First-principles data

Crystal	Case	Method	Remark	Bader charge on Co [e]	Total Bader charge on the ligands [e]	Co atom outward displacement [Å]	Shortest bond distance from the Co atom to the surface [Å]	Residual coordination number of the Co atom to the surface
(0001) surface of cobalt with one adatom	added Co atom (originally bonded to 3 Co) carrying 1 PF3, 1.31 nm² surface cell	r2SCAN+rVV10	a state may be metastable	0.18	-0.06	0.08	2.29	3